Relaxed structures from a DFT study of an adatom of Au on free-standing monolayer WSi2N4

They can include metastable forms and reference structures, such as a clean host or a free molecule. Learned potentials proposed many of the starting structures, and made any amorphous part.

A slab (AuN144Si72W36, charge -1), relaxed in HSE06:
253
Lattice="17.3367 0 0 -8.6683 15.014 0 0 0 23" pbc="T T F"
N 1.446 0.834 6.62
N 4.334 0.834 6.623
N 7.223 0.834 6.623
N 10.112 0.834 6.62
N 12.998 0.831 6.603
N 15.897 0.831 6.603
N 0 3.337 6.621
N 2.889 3.337 6.623
N 5.779 3.337 6.624
N 8.668 3.337 6.623
N 11.557 3.337 6.622
N 14.447 3.342 6.603
N -1.444 5.84 6.62
N 1.445 5.839 6.623
N 4.334 5.839 6.624
N 7.224 5.839 6.624
N 10.113 5.839 6.623
N 13.002 5.84 6.62
N -2.889 8.342 6.622
N 0 8.341 6.623
N 2.89 8.341 6.624
N 5.779 8.341 6.624
N 8.668 8.341 6.624
N 11.557 8.341 6.623
N -4.334 10.843 6.622
N -1.445 10.843 6.622
N 1.445 10.843 6.623
N 4.334 10.843 6.623
N 7.223 10.843 6.623
N 10.113 10.843 6.623
N -5.778 13.345 6.622
N -2.889 13.346 6.622
N -0.001 13.345 6.622
N 2.888 13.345 6.62
N 5.779 13.345 6.621
N 8.669 13.345 6.62
Si -0.002 1.667 7.124
Si 2.888 1.668 7.123
Si 5.779 1.668 7.123
Si 8.67 1.668 7.123
Si 11.56 1.667 7.124
Si 14.447 1.668 7.093
Si -1.447 4.169 7.124
Si 1.442 4.169 7.125
Si 4.333 4.17 7.124
Si 7.225 4.17 7.124
Si 10.115 4.169 7.125
Si 13.004 4.169 7.124
Si -2.889 6.672 7.122
Si -0.001 6.672 7.123
Si 2.888 6.672 7.124
Si 5.779 6.673 7.124
Si 8.669 6.672 7.124
Si 11.559 6.672 7.123
Si -4.334 9.175 7.122
Si -1.445 9.175 7.122
Si 1.444 9.175 7.123
Si 4.334 9.176 7.124
Si 7.224 9.176 7.124
Si 10.113 9.175 7.123
Si -5.779 11.678 7.122
Si -2.889 11.678 7.122
Si 0 11.678 7.122
Si 2.89 11.679 7.123
Si 5.779 11.68 7.125
Si 8.668 11.679 7.123
Si -7.225 14.18 7.122
Si -4.335 14.18 7.122
Si -1.444 14.18 7.122
Si 1.446 14.18 7.122
Si 4.334 14.182 7.124
Si 7.224 14.182 7.124
N 14.447 1.668 8.812
N -0.001 1.665 8.851
N 2.888 1.668 8.853
N 5.779 1.668 8.854
N 8.669 1.668 8.853
N 11.558 1.665 8.851
N -1.448 4.172 8.851
N 1.445 4.17 8.855
N 4.334 4.171 8.854
N 7.224 4.171 8.854
N 10.113 4.17 8.855
N 13.006 4.172 8.851
N -2.889 6.674 8.852
N 0 6.672 8.853
N 2.889 6.673 8.854
N 5.779 6.673 8.855
N 8.668 6.673 8.854
N 11.558 6.672 8.853
N -4.334 9.176 8.853
N -1.445 9.176 8.853
N 1.445 9.175 8.854
N 4.334 9.175 8.854
N 7.223 9.175 8.854
N 10.113 9.175 8.854
N -5.779 11.677 8.853
N -2.889 11.678 8.853
N 0 11.677 8.853
N 2.89 11.678 8.853
N 5.779 11.678 8.855
N 8.668 11.678 8.853
N -7.223 14.179 8.852
N -4.334 14.18 8.853
N -1.445 14.18 8.853
N 1.444 14.179 8.852
N 4.331 14.182 8.851
N 7.226 14.182 8.851
W -0.002 0.001 10.095
W 2.888 0 10.095
W 5.779 0 10.096
W 8.67 0 10.095
W 11.56 0.001 10.095
W 14.447 0.03 10.09
W 1.44 2.502 10.097
W 4.333 2.502 10.096
W 7.225 2.502 10.096
W 10.118 2.502 10.097
W 13.028 2.488 10.089
W 15.866 2.488 10.09
W -2.889 5.002 10.095
W -0.003 5.001 10.097
W 2.888 5.004 10.097
W 5.779 5.004 10.097
W 8.67 5.004 10.097
W 11.561 5.001 10.097
W -4.334 7.506 10.095
W -1.445 7.506 10.095
W 1.444 7.506 10.096
W 4.334 7.507 10.097
W 7.224 7.507 10.097
W 10.114 7.506 10.096
W -5.779 10.009 10.096
W -2.889 10.009 10.096
W 0 10.009 10.096
W 2.89 10.011 10.096
W 5.779 10.011 10.097
W 8.668 10.011 10.096
W -7.225 12.513 10.095
W -4.334 12.512 10.096
W -1.445 12.512 10.096
W 1.446 12.513 10.095
W 4.336 12.516 10.097
W 7.221 12.516 10.097
N -0.015 1.664 11.341
N 2.889 1.668 11.337
N 5.779 1.668 11.338
N 8.668 1.668 11.337
N 11.572 1.664 11.341
N 14.447 1.668 11.272
N -1.456 4.16 11.341
N 1.443 4.169 11.339
N 4.334 4.17 11.339
N 7.224 4.17 11.339
N 10.115 4.169 11.339
N 13.013 4.16 11.341
N -2.889 6.674 11.336
N 0 6.673 11.337
N 2.889 6.673 11.339
N 5.779 6.673 11.339
N 8.669 6.673 11.339
N 11.558 6.673 11.337
N -4.334 9.175 11.338
N -1.445 9.175 11.338
N 1.444 9.175 11.338
N 4.334 9.176 11.339
N 7.224 9.176 11.339
N 10.113 9.175 11.338
N -5.779 11.678 11.338
N -2.889 11.678 11.338
N 0 11.678 11.338
N 2.889 11.678 11.337
N 5.779 11.68 11.339
N 8.668 11.678 11.337
N -7.223 14.179 11.336
N -4.334 14.18 11.338
N -1.445 14.18 11.338
N 1.444 14.179 11.336
N 4.338 14.195 11.341
N 7.22 14.194 11.341
Si -0.025 1.667 13.068
Si 2.882 1.667 13.069
Si 5.779 1.667 13.07
Si 8.675 1.667 13.069
Si 11.583 1.667 13.068
Si -1.458 4.149 13.068
Si 13.016 4.149 13.068
Si 1.437 4.166 13.072
Si 4.332 4.169 13.07
Si 7.226 4.169 13.07
Si 10.121 4.166 13.072
Si -2.889 6.665 13.07
Si -0.005 6.668 13.068
Si 2.887 6.672 13.07
Si 5.779 6.673 13.071
Si 8.671 6.672 13.071
Si 11.563 6.668 13.069
Si -4.334 9.173 13.07
Si -1.445 9.173 13.07
Si 1.444 9.176 13.07
Si 4.334 9.178 13.07
Si 7.224 9.178 13.07
Si 10.114 9.176 13.07
Si -5.781 11.679 13.07
Si -2.889 11.678 13.07
Si 0.002 11.679 13.07
Si 2.891 11.684 13.069
Si 5.779 11.686 13.072
Si 8.666 11.684 13.069
Si -7.23 14.184 13.07
Si -4.336 14.181 13.07
Si -1.443 14.181 13.07
Si 1.451 14.184 13.07
Si 4.346 14.202 13.068
Si 7.212 14.202 13.068
N 1.44 0.837 13.56
N 4.333 0.835 13.567
N 7.225 0.835 13.567
N 10.118 0.837 13.56
N 12.982 0.822 13.64
N 15.913 0.822 13.64
N -0.005 3.334 13.571
N 2.887 3.336 13.568
N 5.779 3.336 13.568
N 8.67 3.336 13.568
N 11.562 3.334 13.571
N 14.447 3.36 13.64
N -1.445 5.833 13.56
N 1.443 5.837 13.568
N 4.334 5.839 13.568
N 7.224 5.838 13.568
N 10.114 5.837 13.568
N 13.002 5.833 13.56
N -2.889 8.339 13.567
N 0 8.34 13.567
N 2.889 8.341 13.568
N 5.779 8.342 13.568
N 8.668 8.341 13.568
N 11.558 8.34 13.567
N -4.335 10.843 13.568
N -1.444 10.843 13.568
N 1.446 10.844 13.567
N 4.335 10.845 13.568
N 7.223 10.845 13.568
N 10.112 10.844 13.567
N -5.781 13.347 13.567
N -2.889 13.346 13.568
N 0.002 13.347 13.567
N 2.894 13.348 13.56
N 8.663 13.348 13.56
N 5.779 13.351 13.571
Si 14.447 1.668 14.092
Au 14.449 1.668 16.397

A slab (AuN144Si72W36, charge -2, net moment 1 μB), relaxed in r2SCAN+rVV10:
253
Lattice="17.354 0 0 -8.677 15.029 0 0 0 23" pbc="T T F"
N 1.448 0.834 6.488
N 4.339 0.835 6.49
N 7.23 0.835 6.49
N 10.121 0.834 6.488
N 13.01 0.832 6.468
N 15.913 0.832 6.468
N 0 3.34 6.489
N 2.892 3.34 6.491
N 5.785 3.34 6.491
N 8.677 3.34 6.491
N 11.569 3.34 6.489
N 14.462 3.346 6.468
N -1.446 5.846 6.488
N 1.446 5.845 6.491
N 4.338 5.845 6.491
N 7.231 5.845 6.491
N 10.123 5.845 6.491
N 13.015 5.847 6.488
N 0 8.35 6.49
N 2.892 8.349 6.491
N 5.785 8.349 6.491
N 8.677 8.349 6.491
N 11.569 8.35 6.49
N -2.893 8.35 6.489
N -4.339 10.854 6.49
N -1.446 10.854 6.49
N 1.446 10.854 6.49
N 4.338 10.854 6.491
N 7.231 10.854 6.491
N 10.123 10.854 6.49
N -5.784 13.359 6.49
N -2.892 13.359 6.49
N -0.001 13.359 6.49
N 2.891 13.358 6.488
N 5.785 13.358 6.489
N 8.678 13.358 6.488
Si -0.003 1.669 7
Si 2.89 1.669 6.999
Si 5.785 1.669 6.997
Si 8.679 1.669 6.999
Si 11.572 1.669 7
Si 14.462 1.67 6.964
Si -1.449 4.173 7
Si 1.443 4.173 7
Si 4.337 4.174 6.998
Si 7.232 4.174 6.998
Si 10.126 4.173 7
Si 13.018 4.173 7
Si -2.893 6.678 6.998
Si -0.002 6.678 6.998
Si 2.891 6.679 6.998
Si 5.785 6.68 6.997
Si 8.678 6.679 6.998
Si 11.571 6.678 6.999
Si -4.338 9.184 6.997
Si -1.447 9.184 6.997
Si 1.445 9.185 6.997
Si 4.338 9.186 6.998
Si 7.231 9.186 6.998
Si 10.124 9.185 6.997
Si -5.785 11.69 6.997
Si -2.892 11.689 6.997
Si 0 11.69 6.997
Si 2.893 11.691 6.999
Si 5.785 11.692 7
Si 8.676 11.691 6.999
Si -7.232 14.195 6.998
Si -4.339 14.194 6.997
Si -1.446 14.194 6.997
Si 1.447 14.195 6.998
Si 4.339 14.197 7
Si 7.23 14.197 7
N -0.001 1.667 8.723
N 2.891 1.67 8.725
N 5.785 1.669 8.725
N 8.678 1.67 8.725
N 11.57 1.667 8.723
N 14.461 1.67 8.678
N -1.449 4.176 8.723
N 1.446 4.174 8.727
N 4.338 4.175 8.726
N 7.231 4.175 8.726
N 10.123 4.174 8.727
N 13.018 4.176 8.723
N -2.892 6.681 8.725
N -0.001 6.679 8.725
N 2.892 6.679 8.726
N 5.784 6.68 8.725
N 8.677 6.679 8.726
N 11.57 6.679 8.725
N -4.338 9.185 8.725
N -1.446 9.185 8.725
N 1.446 9.185 8.725
N 4.339 9.185 8.726
N 7.23 9.185 8.726
N 10.124 9.185 8.725
N -5.784 11.689 8.725
N -2.892 11.689 8.725
N -0.001 11.689 8.725
N 2.893 11.69 8.725
N 5.785 11.69 8.727
N 8.677 11.69 8.725
N -7.23 14.193 8.725
N -4.338 14.194 8.725
N -1.447 14.194 8.725
N 1.445 14.193 8.725
N 4.336 14.196 8.723
N 7.233 14.196 8.723
W 2.89 0 9.977
W 5.785 0 9.977
W 8.679 0 9.977
W 11.573 0.002 9.978
W 14.461 0.032 9.971
W 17.35 0.002 9.978
W 1.44 2.504 9.979
W 4.337 2.504 9.977
W 7.232 2.504 9.977
W 10.13 2.504 9.98
W 13.043 2.489 9.971
W 15.88 2.489 9.971
W -0.004 5.005 9.979
W 2.89 5.008 9.978
W 5.785 5.009 9.977
W 8.679 5.008 9.978
W 11.573 5.005 9.979
W 14.462 5.005 9.978
W -4.338 7.513 9.977
W -1.447 7.513 9.977
W 1.444 7.513 9.977
W 4.338 7.515 9.977
W 7.231 7.515 9.977
W 10.125 7.513 9.977
W -5.785 10.019 9.977
W -2.892 10.019 9.977
W 0 10.019 9.977
W 2.892 10.021 9.977
W 5.785 10.022 9.978
W 8.677 10.021 9.977
W -7.232 12.526 9.977
W -4.339 12.524 9.977
W -1.446 12.524 9.977
W 1.447 12.526 9.977
W 4.341 12.53 9.979
W 7.228 12.53 9.979
N 14.461 1.67 11.144
N -0.016 1.666 11.234
N 2.893 1.67 11.227
N 5.785 1.67 11.227
N 8.676 1.67 11.227
N 11.585 1.665 11.234
N -1.458 4.163 11.234
N 1.444 4.173 11.229
N 4.338 4.174 11.227
N 7.231 4.174 11.227
N 10.126 4.173 11.229
N 13.027 4.164 11.234
N -2.892 6.681 11.227
N 0 6.68 11.227
N 2.892 6.68 11.227
N 5.785 6.679 11.227
N 8.677 6.68 11.227
N 11.569 6.68 11.227
N -4.339 9.185 11.228
N -1.446 9.185 11.227
N 1.446 9.184 11.227
N 4.338 9.185 11.227
N 7.231 9.185 11.227
N 10.123 9.184 11.227
N -5.785 11.689 11.228
N -2.892 11.689 11.228
N 0 11.689 11.228
N 2.892 11.688 11.227
N 5.785 11.692 11.229
N 8.677 11.688 11.227
N -7.23 14.193 11.227
N -4.338 14.194 11.228
N -1.447 14.194 11.228
N 1.445 14.193 11.227
N 4.342 14.21 11.234
N 7.227 14.21 11.234
Si -0.048 1.662 12.973
Si 2.88 1.668 12.961
Si 5.785 1.668 12.961
Si 8.689 1.667 12.961
Si 11.617 1.662 12.973
Si -1.477 4.138 12.973
Si 13.047 4.137 12.973
Si 1.43 4.166 12.964
Si 4.334 4.172 12.961
Si 7.235 4.172 12.961
Si 10.139 4.166 12.965
Si -2.892 6.665 12.965
Si -0.008 6.67 12.961
Si 2.888 6.677 12.961
Si 5.785 6.679 12.961
Si 8.682 6.677 12.961
Si 11.577 6.67 12.961
Si -4.338 9.18 12.962
Si -1.447 9.18 12.962
Si 1.445 9.185 12.961
Si 4.338 9.19 12.961
Si 7.231 9.19 12.961
Si 10.124 9.185 12.961
Si -5.788 11.692 12.962
Si -2.892 11.689 12.962
Si 0.003 11.692 12.962
Si 2.896 11.701 12.961
Si 5.785 11.707 12.965
Si 8.673 11.701 12.961
Si -7.244 14.201 12.964
Si -4.342 14.195 12.962
Si -1.442 14.195 12.962
Si 1.459 14.201 12.965
Si 4.355 14.24 12.973
Si 7.214 14.24 12.973
N 1.441 0.839 13.45
N 10.128 0.839 13.449
N -1.445 5.838 13.45
N 13.014 5.838 13.449
N 2.898 13.361 13.449
N 8.671 13.362 13.449
N 4.337 0.836 13.457
N 7.232 0.836 13.457
N 13.004 0.829 13.549
N 15.92 0.828 13.549
N -0.007 3.336 13.461
N 2.889 3.34 13.456
N 5.784 3.34 13.457
N 8.68 3.34 13.456
N 11.576 3.336 13.461
N 14.462 3.354 13.549
N 1.445 5.842 13.456
N 4.338 5.844 13.457
N 7.231 5.844 13.457
N 10.124 5.842 13.456
N -2.892 8.346 13.457
N 0 8.347 13.457
N 2.892 8.349 13.457
N 5.785 8.35 13.457
N 8.677 8.349 13.457
N 11.569 8.347 13.457
N -4.339 10.854 13.458
N -1.446 10.854 13.458
N 1.448 10.855 13.457
N 4.34 10.857 13.456
N 7.229 10.857 13.456
N 10.121 10.855 13.457
N -5.787 13.361 13.457
N -2.892 13.36 13.458
N 0.003 13.361 13.457
N 5.785 13.367 13.461
Si 14.462 1.671 14.228
Au 14.468 1.679 16.532

A slab (AuN144Si72W36, charge +1), relaxed in HSE06:
253
Lattice="17.3367 0 0 -8.6683 15.014 0 0 0 23" pbc="T T F"
N 1.445 0.834 6.965
N 4.335 0.834 6.966
N 7.224 0.834 6.97
N 10.113 0.834 6.97
N 13.002 0.834 6.97
N 15.891 0.834 6.966
N 0 3.337 6.966
N 2.89 3.337 6.966
N 5.779 3.337 6.969
N 8.668 3.337 6.97
N 11.558 3.337 6.97
N 14.447 3.337 6.969
N -1.445 5.839 6.97
N 1.445 5.84 6.967
N 4.335 5.839 6.97
N 7.224 5.839 6.97
N 10.113 5.839 6.97
N 13.002 5.839 6.97
N -2.89 8.341 6.97
N 0 8.341 6.969
N 2.89 8.341 6.969
N 5.779 8.341 6.97
N 8.669 8.341 6.97
N 11.558 8.341 6.97
N -4.334 10.843 6.97
N -1.445 10.843 6.969
N 1.445 10.843 6.969
N 4.334 10.843 6.969
N 7.224 10.843 6.97
N 10.113 10.843 6.969
N -5.778 13.345 6.966
N -2.889 13.345 6.967
N 0 13.346 6.969
N 2.889 13.346 6.969
N 5.778 13.345 6.967
N 8.668 13.345 6.966
Si -0.001 1.669 7.448
Si 2.89 1.669 7.447
Si 1.445 4.172 7.449
Si -7.224 14.179 7.448
Si -4.333 14.179 7.449
Si 7.222 14.179 7.449
Si 5.78 1.669 7.453
Si 8.669 1.669 7.456
Si 11.557 1.669 7.456
Si 14.446 1.669 7.453
Si -1.445 4.171 7.453
Si 4.335 4.171 7.453
Si 7.224 4.171 7.456
Si 10.113 4.171 7.456
Si 13.002 4.171 7.456
Si -2.89 6.673 7.456
Si 0 6.674 7.454
Si 2.89 6.674 7.454
Si 5.78 6.673 7.456
Si 8.669 6.673 7.456
Si 11.557 6.673 7.456
Si -4.334 9.175 7.456
Si -1.445 9.175 7.455
Si 1.445 9.175 7.455
Si 4.334 9.175 7.455
Si 7.224 9.175 7.456
Si 10.113 9.174 7.456
Si -5.779 11.677 7.453
Si -2.889 11.677 7.454
Si 0 11.677 7.455
Si 2.889 11.677 7.455
Si 5.778 11.677 7.454
Si 8.668 11.677 7.453
Si -1.444 14.18 7.454
Si 1.445 14.18 7.455
Si 4.333 14.18 7.454
N -0.001 1.669 9.187
N 2.891 1.669 9.187
N 5.778 1.67 9.192
N 8.668 1.669 9.194
N 11.558 1.669 9.194
N 14.448 1.67 9.192
N -1.445 4.169 9.192
N 1.445 4.172 9.188
N 4.335 4.169 9.192
N 7.223 4.17 9.194
N 10.113 4.171 9.194
N 13.003 4.17 9.194
N -2.89 6.672 9.194
N 0 6.673 9.192
N 2.89 6.673 9.192
N 5.779 6.672 9.194
N 8.668 6.673 9.194
N 11.558 6.673 9.194
N -4.335 9.175 9.194
N -1.445 9.175 9.193
N 1.445 9.175 9.192
N 4.335 9.175 9.193
N 7.224 9.175 9.194
N 10.113 9.176 9.194
N -5.781 11.678 9.192
N -2.89 11.677 9.192
N 0 11.678 9.192
N 2.89 11.678 9.192
N 5.779 11.677 9.192
N 8.67 11.678 9.192
N -7.224 14.178 9.187
N -4.333 14.179 9.188
N -1.445 14.18 9.192
N 1.445 14.18 9.193
N 4.334 14.18 9.192
N 7.222 14.179 9.188
W -0.001 -0.001 10.424
W 2.891 -0.001 10.424
W 5.78 0 10.432
W 8.669 0 10.434
W 11.557 0 10.434
W 14.447 0 10.432
W -1.445 2.503 10.434
W 1.445 2.504 10.424
W 4.335 2.503 10.434
W 7.224 2.502 10.435
W 10.113 2.502 10.435
W 13.002 2.502 10.435
W -2.889 5.005 10.435
W 0 5.005 10.432
W 2.889 5.005 10.432
W 5.779 5.005 10.435
W 8.668 5.005 10.435
W 11.558 5.005 10.435
W -4.334 7.507 10.435
W -1.445 7.507 10.434
W 1.445 7.507 10.433
W 4.334 7.507 10.434
W 7.224 7.507 10.435
W 10.113 7.507 10.435
W -5.779 10.009 10.435
W -2.889 10.009 10.434
W 0 10.009 10.434
W 2.889 10.009 10.434
W 5.779 10.009 10.434
W 8.668 10.009 10.435
W -7.224 12.511 10.434
W -4.334 12.511 10.432
W -1.444 12.512 10.433
W 1.445 12.512 10.434
W 4.334 12.512 10.433
W 7.223 12.511 10.432
N 0.018 1.658 11.673
N 2.872 1.658 11.673
N 5.776 1.667 11.677
N 8.668 1.668 11.677
N 11.558 1.668 11.677
N 14.45 1.667 11.677
N -1.442 4.169 11.677
N 1.445 4.167 11.672
N 4.331 4.169 11.677
N 7.223 4.17 11.677
N 10.113 4.17 11.678
N 13.003 4.17 11.677
N -2.889 6.673 11.677
N 0 6.672 11.675
N 2.889 6.672 11.675
N 5.778 6.673 11.677
N 8.668 6.673 11.678
N 11.558 6.673 11.678
N -4.334 9.176 11.677
N -1.445 9.175 11.676
N 1.445 9.175 11.676
N 4.334 9.175 11.676
N 7.223 9.176 11.677
N 10.113 9.176 11.677
N -5.779 11.681 11.676
N -2.89 11.678 11.675
N 0 11.678 11.676
N 2.89 11.678 11.676
N 5.78 11.678 11.675
N 8.668 11.681 11.676
N -7.224 14.2 11.673
N -4.337 14.182 11.672
N -1.446 14.18 11.675
N 1.445 14.18 11.676
N 4.335 14.18 11.675
N 7.227 14.182 11.672
Si -0.047 1.695 13.381
Si 2.936 1.696 13.381
Si 5.793 1.672 13.408
Si 8.672 1.669 13.411
Si 11.554 1.669 13.411
Si 14.433 1.672 13.408
Si -1.455 4.181 13.408
Si 1.445 4.18 13.399
Si 4.344 4.181 13.408
Si 7.228 4.173 13.411
Si 10.113 4.172 13.412
Si 12.998 4.173 13.411
Si -2.892 6.676 13.411
Si -0.001 6.677 13.408
Si 2.89 6.677 13.408
Si 5.781 6.676 13.411
Si 8.669 6.673 13.412
Si 11.557 6.673 13.412
Si -4.333 9.172 13.411
Si -1.444 9.176 13.41
Si 1.445 9.176 13.41
Si 4.334 9.176 13.41
Si 7.223 9.172 13.411
Si 10.113 9.17 13.411
Si -5.775 11.664 13.408
Si -2.887 11.675 13.408
Si 0.001 11.677 13.41
Si 2.888 11.677 13.41
Si 5.776 11.675 13.408
Si 8.664 11.664 13.408
Si -7.224 14.127 13.381
Si -4.326 14.175 13.399
Si -1.441 14.179 13.408
Si 1.445 14.179 13.41
Si 4.33 14.179 13.408
Si 7.215 14.175 13.399
N 1.445 0.835 13.941
N 4.337 0.834 13.904
N 7.226 0.833 13.903
N 10.113 0.833 13.902
N 13 0.833 13.903
N 15.889 0.834 13.904
N -0.001 3.34 13.904
N 2.891 3.34 13.904
N 5.78 3.337 13.903
N 8.669 3.336 13.903
N 11.557 3.336 13.903
N 14.447 3.337 13.903
N -1.445 5.842 13.903
N 1.445 5.838 13.901
N 4.335 5.842 13.903
N 7.224 5.839 13.903
N 10.113 5.839 13.903
N 13.003 5.839 13.903
N -2.889 8.342 13.902
N 0 8.341 13.901
N 2.889 8.341 13.901
N 5.778 8.342 13.902
N 8.668 8.341 13.903
N 11.558 8.341 13.903
N -4.332 10.842 13.903
N -1.444 10.844 13.901
N 1.445 10.843 13.901
N 4.334 10.844 13.901
N 7.222 10.842 13.903
N 10.113 10.843 13.903
N -5.777 13.344 13.904
N -2.89 13.346 13.901
N 0 13.345 13.901
N 2.889 13.345 13.901
N 5.78 13.346 13.901
N 8.667 13.344 13.904
Au 1.445 0.835 16.035

A slab (AuN144Si72W36, net moment 1 μB), relaxed in HSE06:
253
Lattice="17.3367 0 0 -8.6683 15.014 0 0 0 23" pbc="T T F"
N 1.445 0.834 6.735
N 4.334 0.834 6.735
N 7.224 0.834 6.734
N 10.113 0.834 6.735
N 13.003 0.834 6.735
N 15.892 0.834 6.736
N 0 3.336 6.735
N 2.889 3.336 6.735
N 5.779 3.337 6.734
N 8.668 3.337 6.734
N 11.558 3.336 6.735
N 14.447 3.336 6.735
N -1.445 5.839 6.735
N 1.445 5.839 6.735
N 4.334 5.839 6.734
N 7.224 5.839 6.734
N 10.113 5.839 6.734
N 13.003 5.839 6.735
N -2.889 8.341 6.735
N 0 8.341 6.735
N 2.889 8.341 6.734
N 5.779 8.341 6.734
N 8.668 8.341 6.734
N 11.558 8.341 6.734
N -4.334 10.844 6.735
N -1.445 10.844 6.735
N 1.445 10.844 6.735
N 4.334 10.844 6.735
N 7.224 10.844 6.735
N 10.113 10.844 6.735
N -5.779 13.346 6.735
N -2.89 13.346 6.735
N 0 13.346 6.735
N 2.89 13.346 6.735
N 5.779 13.346 6.735
N 8.668 13.346 6.735
Si 0 1.668 7.229
Si 2.889 1.668 7.228
Si 5.779 1.668 7.228
Si 8.668 1.668 7.228
Si 11.558 1.668 7.228
Si 14.447 1.668 7.229
Si -1.445 4.171 7.228
Si 1.445 4.171 7.228
Si 4.334 4.171 7.228
Si 7.224 4.171 7.228
Si 10.113 4.171 7.228
Si 13.002 4.171 7.228
Si -2.889 6.673 7.228
Si 0 6.673 7.228
Si 2.889 6.673 7.228
Si 5.779 6.673 7.228
Si 8.668 6.673 7.228
Si 11.558 6.673 7.228
Si -4.334 9.175 7.228
Si -1.445 9.175 7.228
Si 1.445 9.175 7.228
Si 4.334 9.175 7.228
Si 7.224 9.175 7.228
Si 10.113 9.175 7.228
Si -5.779 11.678 7.228
Si -2.889 11.678 7.228
Si 0 11.678 7.228
Si 2.889 11.678 7.228
Si 5.779 11.678 7.228
Si 8.668 11.678 7.228
Si -7.224 14.18 7.228
Si -4.334 14.18 7.228
Si -1.445 14.18 7.228
Si 1.445 14.18 7.228
Si 4.334 14.18 7.228
Si 7.224 14.18 7.229
N 0 1.668 8.963
N 2.889 1.669 8.962
N 5.779 1.668 8.961
N 8.668 1.668 8.961
N 11.558 1.669 8.962
N 14.447 1.668 8.963
N -1.445 4.17 8.962
N 1.445 4.17 8.962
N 4.334 4.171 8.961
N 7.224 4.171 8.961
N 10.113 4.171 8.961
N 13.002 4.17 8.962
N -2.889 6.673 8.962
N 0 6.673 8.962
N 2.889 6.673 8.961
N 5.779 6.673 8.961
N 8.668 6.673 8.961
N 11.558 6.673 8.961
N -4.334 9.175 8.962
N -1.445 9.175 8.962
N 1.445 9.175 8.962
N 4.334 9.175 8.961
N 7.224 9.175 8.961
N 10.113 9.175 8.961
N -5.779 11.678 8.962
N -2.889 11.678 8.962
N 0 11.678 8.962
N 2.89 11.678 8.962
N 5.779 11.678 8.962
N 8.668 11.678 8.962
N -7.224 14.18 8.962
N -4.334 14.18 8.962
N -1.445 14.18 8.962
N 1.445 14.18 8.962
N 4.334 14.18 8.962
N 7.224 14.18 8.963
W 0 0 10.205
W 2.89 0 10.204
W 5.779 0 10.204
W 8.668 0 10.204
W 11.558 0 10.204
W 14.447 0 10.205
W -1.445 2.503 10.205
W 1.445 2.502 10.205
W 4.334 2.503 10.204
W 7.224 2.503 10.203
W 10.113 2.503 10.204
W 13.002 2.502 10.205
W -2.89 5.005 10.204
W 0 5.005 10.204
W 2.89 5.005 10.204
W 5.779 5.005 10.203
W 8.668 5.005 10.203
W 11.558 5.005 10.204
W -4.334 7.507 10.204
W -1.445 7.507 10.204
W 1.445 7.507 10.204
W 4.334 7.507 10.203
W 7.224 7.507 10.203
W 10.113 7.507 10.203
W -5.779 10.009 10.204
W -2.889 10.009 10.204
W 0 10.009 10.204
W 2.889 10.009 10.204
W 5.779 10.009 10.204
W 8.668 10.009 10.204
W -7.224 12.512 10.204
W -4.334 12.512 10.204
W -1.445 12.512 10.204
W 1.445 12.512 10.204
W 4.334 12.512 10.204
W 7.224 12.512 10.205
N -0.002 1.667 11.448
N 2.89 1.668 11.446
N 5.779 1.668 11.445
N 8.668 1.668 11.445
N 11.557 1.668 11.446
N 14.45 1.667 11.448
N -1.445 4.171 11.446
N 1.445 4.171 11.446
N 4.334 4.171 11.445
N 7.224 4.171 11.445
N 10.113 4.171 11.445
N 13.002 4.171 11.446
N -2.89 6.673 11.446
N 0 6.673 11.446
N 2.89 6.673 11.445
N 5.779 6.673 11.445
N 8.668 6.673 11.445
N 11.558 6.673 11.445
N -4.334 9.175 11.446
N -1.445 9.175 11.446
N 1.445 9.175 11.446
N 4.334 9.175 11.445
N 7.224 9.175 11.445
N 10.113 9.175 11.445
N -5.779 11.677 11.446
N -2.889 11.678 11.446
N 0 11.678 11.446
N 2.889 11.677 11.446
N 5.779 11.677 11.446
N 8.669 11.677 11.446
N -7.223 14.18 11.446
N -4.334 14.18 11.446
N -1.445 14.18 11.446
N 1.445 14.18 11.446
N 4.334 14.18 11.446
N 7.224 14.183 11.448
Si 0.011 1.675 13.18
Si 2.893 1.669 13.18
Si 5.78 1.668 13.179
Si 8.668 1.668 13.179
Si 11.555 1.669 13.18
Si 14.436 1.675 13.18
Si -1.445 4.173 13.18
Si 1.447 4.173 13.18
Si 4.335 4.171 13.179
Si 7.224 4.171 13.179
Si 10.112 4.171 13.179
Si 13 4.173 13.18
Si -2.89 6.674 13.18
Si 0 6.674 13.18
Si 2.89 6.674 13.179
Si 5.779 6.673 13.179
Si 8.668 6.673 13.179
Si 11.557 6.674 13.179
Si -4.334 9.175 13.179
Si -1.445 9.176 13.18
Si 1.445 9.175 13.179
Si 4.334 9.175 13.179
Si 7.224 9.174 13.179
Si 10.113 9.175 13.179
Si -5.778 11.677 13.18
Si -2.889 11.678 13.18
Si 0 11.678 13.18
Si 2.889 11.677 13.18
Si 5.778 11.675 13.18
Si 8.669 11.675 13.18
Si -7.222 14.179 13.18
Si -4.333 14.18 13.18
Si -1.445 14.18 13.18
Si 1.444 14.18 13.18
Si 4.332 14.179 13.18
Si 7.224 14.167 13.18
N 1.448 0.834 13.671
N 4.336 0.834 13.672
N 7.224 0.834 13.672
N 10.112 0.834 13.672
N 12.999 0.834 13.671
N 15.892 0.834 13.676
N 0.001 3.339 13.671
N 2.89 3.337 13.672
N 5.779 3.337 13.672
N 8.668 3.337 13.672
N 11.557 3.337 13.672
N 14.446 3.339 13.671
N -1.445 5.84 13.672
N 1.445 5.84 13.672
N 4.334 5.839 13.672
N 7.224 5.839 13.672
N 10.113 5.839 13.672
N 13.002 5.84 13.672
N -2.889 8.342 13.672
N 0 8.342 13.672
N 2.889 8.341 13.672
N 5.779 8.341 13.672
N 8.668 8.341 13.672
N 11.558 8.341 13.672
N -4.334 10.843 13.672
N -1.445 10.844 13.672
N 1.444 10.843 13.672
N 4.333 10.842 13.672
N 7.224 10.842 13.672
N 10.114 10.842 13.672
N -5.778 13.345 13.672
N -2.889 13.346 13.672
N 0 13.346 13.672
N 2.889 13.345 13.672
N 5.777 13.343 13.671
N 8.67 13.343 13.671
Au 15.893 0.835 16.266
